Computed values

Within r2SCAN+rVV10, a surface Rh atom (bonded to H and 9 Rh; level with the adsorbate-free surface's top heavy atom; one of 3 alike) beside the adsorbed product of the step OH* → O* + H* (earlier: OH is adsorbed alone) on adsorbate-free Rh (111) facet (at a coverage of 1.01/nm²) (remark: the product may have lower forms) is found to have an interatomic distance between bonded Rh and H atoms of 1.85 Å, a minimum bond distance r_min(Rh–Rh) of 2.61 Å and a longest Rh–Rh bond length of 2.74 Å.